First-principles data

At the HISS level, substitutional Cl at the O site in amorphous InGaZnO4 quenched at 270 K/ps (O site coordinated by one Ga (1.83 Å), one Zn (2.02 Å) and two In (2.14, 2.21 Å) in the pristine host) (remark: a learned potential made the glass; not checked against measurements; one site in one model) shows a Fermi level, counted upwards from the conduction band minimum, at which the ion takes two electrons and parts into a neutral O vacancy and a distant ion (charge +1) of -0.62 eV.